Simulation summary

We ran r2SCAN on rhombohedral Al$_7$PAs$_2$Sb$_4$ (R3m) (at the lattice parameters of Ga$_7$PAs$_2$Sb$_4$) and found that its mean distance to the nearest neighbour is 2.514 Å and its mean distance from the Al site to its 4 nearest neighbours is 2.564 Å. We ran PET-OMat-S (machine-learned potential) on trigonal CrCsSO$_6$ (P312) and found that its lowest optical phonon at the zone centre (negative if imaginary) is 53.93 cm⁻¹. We ran HISS on Li14Mn2O9 (P-3) (+3% biaxial strain in the (0001) plane, other dimensions held) and found that its calculated band gap is 4.67 eV. When 1T-VTe$_2$ (P$\bar{3}$m1) is calculated with rev-vdW-DF2+SOC, the density of states within about 0.2 eV of the Fermi level is 0.749 states/eV per atom, the largest spin moment on one atom is 0.809 μB and the largest orbital moment on one atom, in size is 0.011 μB. When rhombohedral MgGeN$_2$ (R$\bar{3}$m) is calculated with PBEsol (remark: without LO-TO splitting), the highest zone-center phonon is 670 cm⁻¹. When KAg2PSe4 (I222, #23) is calculated with r2SCAN, the formation energy is -0.48 eV per atom. We ran PBEsol+DMFT on tetragonal TiGe (P4/mmm) and found that its calculated band gap is 0.00 eV. We ran HSE06 on trigonal Ni$_{12}$Zr$_2$Si$_7$ (P$\bar{3}$) (-3.6% (11$\bar{2}$0) biaxial strain, out-of-plane dimension fixed) and found that its density of states within about 0.4 eV of the Fermi level is 0.313 states/eV per atom, its energy relative to the unstrained cell is 46.95 meV/atom and its mean in-plane stress, positive in tension is -18.94 GPa. We ran rMS-RPBEl on tetragonal CuCo$_2$Ti$_3$ (P4/mmm) (under +0.75% shear between [001] and [100]) and found that its density of states within about 0.2 eV of the Fermi level is 1.183 states/eV per atom. When WMo2TiSe8 (P3m1) (+3.6% uniaxial strain along [11-20]) is calculated with GFN1-xTB (tight binding) (remark: doubtful: it relaxed to a cell whose proportions differ from the given one's by over 8%), the density of states within about 0.4 eV of the Fermi level is 0.349 states/eV per atom, the energy relative to the unstrained cell is 8.806 meV/atom and the uniaxial stress, positive in tension is 3.841 GPa. When orthorhombic Pt$_6$TiHf$_3$ (Amm2) (-1% (001) biaxial strain) is calculated with PBEsol, the density of states within about 0.2 eV of the Fermi level is 0.521 states/eV per atom, the energy relative to the unstrained cell is 3.915 meV/atom and the mean in-plane stress, positive in tension is -3.718 GPa. When AlSF (P21/m) is calculated with MS1, the calculated smallest direct gap is 4.853 eV. We ran PBEsol on tetragonal LiBGeS$_4$ (I$\bar{4}$) and found that its density is 2.773 g/cm³, its mean distance to the nearest neighbour is 2.036 Å, its lattice constant a is 5.531 Å, its lattice constant c is 8.558 Å and its mean distance from the Li site to its 4 nearest neighbours is 2.412 Å. We ran r2SCAN on Ge3Sn3Se5Te (C2/m) and found that its mean distance from the Ge site to its 6 nearest neighbours is 2.946 Å. When tetragonal Ga$_4$Co$_6$MoMn (I4/mmm) is calculated with SevenNet-0 (machine-learned potential), the shear modulus (Hill average) is 45.51 GPa, the Young's modulus (Hill average) is 125.7 GPa, the elastic constant C11 is 265.6 GPa, the elastic constant C12 is 100.1 GPa, the elastic constant C13 is 162.8 GPa and the elastic constant C33 is 200.2 GPa. When trigonal Mn$_3$Ti$_9$CN$_2$ (P$\bar{3}$m1) is calculated with MACE-MPA-0 (machine-learned potential), the lowest optical phonon at the zone centre (negative if imaginary) is 54.85 cm⁻¹.